trigonal barium lanthanum nickel arsenide BaLaNi2As2 (11-20) surface (space group P-3m1), t_film = 8.2 Å by r²SCAN -> DOS within ~0.2 eV of EF 0.942 states/eV per atom
tetragonal Pt-Au-Cu compound Pt4AuCu (110) surface (space group P4/mmm), t_film = 3.9 Å by AM05 -> DOS within ~0.2 eV of EF 1.658 states/eV per atom
orthorhombic hafnium titanium nitride HfTi2N (100) surface (space group Cmmm), t_film = 6.8 Å by HSE -> DOS within ~0.2 eV of EF 0.635 states/eV per atom
orthorhombic CoTeBr (space group Pmmn), two-dimensional crystal, 2-layer-thick film by HSE -> DOS within ~0.2 eV of EF 0.234 states/eV per atom, spin polarization near the Fermi level 8.94 %, maximum site-projected spin moment 0.819 Bohr magnetons
tetragonal copper arsenide Cu4As (space group I4/m) by GGA-PBEsol -> DOS within ~0.2 eV of EF 0.296 states/eV per atom, Hill-averaged shear modulus GH 38.04 GPa, Young's modulus E in the Hill approximation 104.8 GPa, c11 189.3 GPa, c12 118.3 GPa, c13 122.4 GPa
tetragonal Ti-V compound TiV3 (100) surface (space group P4/nmm), t_film = 8.9 Å by GGA-PBEsol -> DOS within ~0.2 eV of EF 1.289 states/eV per atom
tetragonal Ni-Au compound NiAu3 (110) surface (space group P4/mmm), t_film = 10.2 Å by HSE03 -> DOS within ~0.2 eV of EF 0.351 states/eV per atom
orthorhombic In-Sn compound In2Sn5 (space group Immm) by GAM -> DOS within ~0.2 eV of EF 0.514 states/eV per atom
TaRu2Fe (space group Fm-3m) by vdW-DF2 -> DOS within ~0.2 eV of EF 0.724 states/eV per atom, avg. Fermi velocity vF 2.929 10⁵ m/s, spin polarization near the Fermi level -35.73 %, maximum site-projected spin moment 3.105 Bohr magnetons
orthorhombic Nb-Pd compound NbPd2 (010) surface (space group Immm), t_film = 9.8 Å by HSE03 -> DOS within ~0.2 eV of EF 0.650 states/eV per atom
LaGa2Si2 (space group P-3m1) by r²SCAN+SOC -> DOS within ~0.2 eV of EF 0.359 states/eV per atom
monoclinic barium iridium oxide Ba2Ir3O8 (110) surface (space group C2/m), t_film = 5.6 Å by HSE -> DOS within ~0.2 eV of EF 0.323 states/eV per atom